Calculated properties

Task: estimate the DFT (PBE) result for Ag_Pd in tetragonal intermetallic PdPb2 [I4/mcm] (1 in 8).
Answer: energy of substitution 0.64 eV

Q: What does DFT (r2SCAN) give for Zr_Ta in rhombohedral tantalum niobium nitride (Ta2NbN3) [R32] (1 in 8)?
A: The a is 5.120 Å, the lattice parameter c is 8.655 Å, the mean distance between the dopant and its 6 nearest neighbours is 2.277 Å and the change in cell volume per atom is 1.070 %.

Task: estimate the r2SCAN+D3(BJ)-ATM result for the (110) face of cubic potassium fluoride (KF) [Fm-3m] (9.4 Å film).
Answer: electron affinity (EA) 0.45 eV

Task: estimate the DFT (PBEsol) result for the (11-20) face of rhombohedral indium gallium aluminum oxide (In2GaAlO6) [R-3] (5.3 Å film).
Answer: electron affinity (EA) 4.84 eV